Within r2SCAN+rVV10, In-doped layered hexagonal Al0.67Sc0.33N (12.5% of cation sites, layers held flat) (fully relaxed, single Al26Sc16In6N48 SQS) (remark: not checked against measurements) is found to have an energy relative to the wurtzite phase of 108.4 meV per formula unit.

Sc-doped layered hexagonal GaN (58.3% of cation sites, layers held flat) (fully relaxed, single Sc28Ga20N48 SQS) was studied in r2SCAN+rVV10 (remark: not checked against measurements), where its energy relative to the wurtzite phase equals 31.8 meV per formula unit.

Within DFT (LDA), cation-deficient rocksalt Al0.75Sc0.25N with 6.25% Hf and 2.08% compensating vacancies on the cation sublattice (fully relaxed, single Al32Sc12Hf3N48 SQS) (remark: the same calculation in r2SCAN+rVV10 missed its lab check) is found to have an energy relative to the wurtzite phase of 14.4 meV per formula unit.

zinc blende Al0.75Sc0.25N doped with Ge on 6.25% of cation sites, charge-compensated by cation vacancies on 2.08% of cation sites (fully relaxed, single Al32Sc12Ge3N48 SQS) was studied in HSE06 on r2SCAN+rVV10 geometries (remark: not checked against measurements), where its energy relative to the wurtzite phase equals 103.8 meV per formula unit.